DFT results

Calculations on C6H8N2O6 (C2/c) with r2SCAN yield a r2SCAN band gap without spin-orbit coupling of 3.39 eV. Calculations on Na2B2S5 (Pnma) with r2SCAN yield a r2SCAN band gap without spin-orbit coupling of 2.91 eV.